DFT results

## SrAu₁₁Cu (space group P1̄, no. 2), neutral vacant gold site (Va_Au) (next to 8 Au and 2 Cu), 26 atoms per supercell
r2SCAN meta-GGA results
mean outward shift of the defect site's first shell of neighbours: -0.129 Å
largest shift of a host atom: 0.214 Å

## CaPt₂Zn (space group C2/m, no. 12), neutral vacant zinc site (Va_Zn) (site 1 of 2), 36 atoms per supercell
r2SCAN meta-GGA results
mean outward shift of the defect site's first shell of neighbours: 0.012 Å
largest shift of a host atom: 0.063 Å

## RuRh5Pd2 (space group I4/mmm), neutral Rh vacancy (next to 8 Rh and 4 Ru), 32-atom cell
r2SCAN meta-GGA results
mean outward shift of the defect site's first shell of neighbours: -0.056 Å
largest shift of a host atom: 0.090 Å

## Ni5Si (space group Pmmn), neutral Ni vacancy (site 2 of 3), 24-atom cell
r2SCAN meta-GGA results
mean outward shift of the defect site's first shell of neighbours: -0.029 Å
largest shift of a host atom: 0.091 Å

## TaMnB₄ (space group P6/mmm, no. 191), neutral vacant boron site (Va_B), 48 atoms per supercell
r2SCAN meta-GGA results
mean outward shift of the defect site's first shell of neighbours: -0.011 Å
largest shift of a host atom: 0.084 Å

## LaZrNO₂ (space group Pnma, no. 62), neutral vacant oxygen site (Va_O), 40 atoms per supercell
HSE06 hybrid DFT results
mean outward shift of the defect site's first shell of neighbours: 0.033 Å
largest shift of a host atom: 0.107 Å

## half-Heusler ZrIrAs, neutral arsenic-on-zirconium antisite defect (As_Zr), 48 atoms per supercell
r2SCAN meta-GGA results
mean outward shift of the defect site's first shell of neighbours: -0.121 Å
largest shift of a host atom: 0.121 Å

## Mg₂Al₂Se₃Te₂ (space group P3̄m1, no. 164), neutral vacant tellurium site (Va_Te), 63 atoms per supercell
r2SCAN+D3(BJ) results
mean outward shift of the defect site's first shell of neighbours: -0.342 Å
largest shift of a host atom: 0.395 Å